First-principles data

* YSc2N3 in P21/m, no. 11: DFT-PBEsol ΔE relative to the P2/m configuration -17.33 meV atom⁻¹
* Sc2AlInN4 in Imma, no. 74, Imma order with 62% unlike pairs: rev-vdW-DF2 (remark: doubtful: it includes the strain energy of another functional's geometry) ΔE relative to the P2/m configuration 19.30 meV atom⁻¹
* Y2GaAlN4 in Imma, Imma order with 62% unlike pairs: MACE-MPA-0+D3(BJ) (machine-learned potential) ΔE relative to the P2/m configuration 64.48 meV atom⁻¹
* ScInAl2N4 in Cmmm, no. 65: SevenNet-l3i5 (machine-learned potential) ΔE relative to the P2/m configuration 106.2 meV atom⁻¹
* ZrPtS4 in P-1: r2SCAN+SOC (remark: doubtful: it includes the strain energy of another functional's geometry) ΔE relative to the P2/m configuration -46.07 meV atom⁻¹
* PbSnSSe in R3m, no. 160: BLYP (remark: doubtful: it includes the strain energy of another functional's geometry) ΔE relative to the P2/m configuration -7.491 meV atom⁻¹
* WMo3 in P-1: DFT-PBE (remark: doubtful: it includes the strain energy of another functional's geometry) ΔE relative to the P2/m configuration -1.024 meV atom⁻¹
* Ta3NbC2 in P21/m, no. 11: SCAN (remark: doubtful: it includes the strain energy of another functional's geometry) ΔE relative to the P2/m configuration -0.168 meV atom⁻¹
* NaLi2F3 in P21/m, no. 11: PBE+D4 (remark: doubtful: it includes the strain energy of another functional's geometry) ΔE relative to the P2/m configuration -19.63 meV atom⁻¹
* Ge3SiO8 in Cc, no. 9: DFT (LDA) ΔE relative to the P2/m configuration -1.431 meV atom⁻¹
* Hf2VC3 in P21/m, no. 11: LDA (VWN) (remark: doubtful: it includes the strain energy of another functional's geometry) ΔE relative to the P2/m configuration -33.80 meV atom⁻¹
* Pb2SnSe3 in Fmmm: PET-OMAD-S (machine-learned potential) ΔE relative to the P2/m configuration -0.221 meV atom⁻¹
* SnSi3O8 in P2/m, no. 10, Pm order: DFT-r2SCAN ΔE relative to the P2/m configuration -0.001 meV atom⁻¹
* Sn2S3Se in Cm, no. 8, Cm order: LDA+SOC (remark: doubtful: it includes the strain energy of another functional's geometry) ΔE relative to the P2/m configuration 0.149 meV atom⁻¹
* TaNbW2 in C2/m, no. 12, C2/m order with 67% unlike pairs: DFT-PBE (remark: doubtful: it includes the strain energy of another functional's geometry) ΔE relative to the P2/m configuration -5.020 meV atom⁻¹
* MgZn2O3 in P21/m, no. 11: rigid-ion Morse (force field) ΔE relative to the P2/m configuration -0.937 meV atom⁻¹
* NbW2Mo in C2/m, no. 12, C2/m order with 44% unlike pairs: SCAN (remark: doubtful: it includes the strain energy of another functional's geometry) ΔE relative to the P2/m configuration -0.385 meV atom⁻¹
* W3Mo in C2/m, no. 12, Immm order: DFT-PBE (remark: doubtful: it includes the strain energy of another functional's geometry) ΔE relative to the P2/m configuration -2.104 meV atom⁻¹
* TaNbO5 in Amm2, no. 38: DFT-PBE (remark: doubtful: it includes the strain energy of another functional's geometry) ΔE relative to the P2/m configuration -1.846 meV atom⁻¹
* Sn2GeSiO8 in P1: DFT-HSE06 (remark: doubtful: it includes the strain energy of another functional's geometry) ΔE relative to the P2/m configuration -12.70 meV atom⁻¹
* BiSbTe3 in P21/m: PBE+D3(BJ) ΔE relative to the P2/m configuration -0.787 meV atom⁻¹
* Hf2ZrC3 in C2/m: MACE-MPA-0 (machine-learned potential) ΔE relative to the P2/m configuration -1.506 meV atom⁻¹